DFT results

We ran r2SCAN+rVV10 on C₁₀H₁₂Br₄CoN₂ (P1̄) and found that its zz component of the Co electric-field-gradient tensor in its principal axis system is -0.75 ×10²¹ V/m², its Co quadrupolar asymmetry parameter η_Q is 0.60, its Co NQCC (absolute value) is 7.61 MHz and its highest-frequency Co NQR line is 1.57 MHz.
When ZrVRu (Imma) is calculated with DFT (r2SCAN), the zz component of the Zr electric-field-gradient tensor in its principal axis system is 3.25 ×10²¹ V/m², the Zr quadrupolar asymmetry parameter η_Q is 0.36, the Zr NQCC (absolute value) is 13.8 MHz, the highest-frequency Zr NQR line is 4.06 MHz, the zz component of the V electric-field-gradient tensor in its principal axis system is 1.69 ×10²¹ V/m² and the V quadrupolar asymmetry parameter η_Q is 0.42.
When CoRuSi (Pnma) is calculated with DFT (r2SCAN), the zz component of the Co electric-field-gradient tensor in its principal axis system is 1.80 ×10²¹ V/m², the Co quadrupolar asymmetry parameter η_Q is 0.38, the Co NQCC (absolute value) is 18.3 MHz, the highest-frequency Co NQR line is 3.87 MHz, the zz component of the Ru electric-field-gradient tensor in its principal axis system is -5.59 ×10²¹ V/m² and the Ru quadrupolar asymmetry parameter η_Q is 0.44.
When Zn₁₁In (I4₁/amd) is calculated with DFT (r2SCAN), the zz component of the In electric-field-gradient tensor in its principal axis system is -4.57 ×10²¹ V/m², the In quadrupolar asymmetry parameter η_Q is 0.00, the In NQCC (absolute value) is 85.3 MHz and the highest-frequency In NQR line is 14.2 MHz.